formula  symmetry  theory  remark  modulus of rigidity (Hill average) [GPa]  VRH Young's modulus [GPa]  elastic modulus C11 [GPa]  elastic modulus C12 [GPa]  elastic modulus C13 [GPa]  elastic modulus C33 [GPa]
Mg3Mn3Se4Te2  P3m1  DFT-PBEsol  not the ground state  11.99  32.97  62.62  35.06  32.48  68.90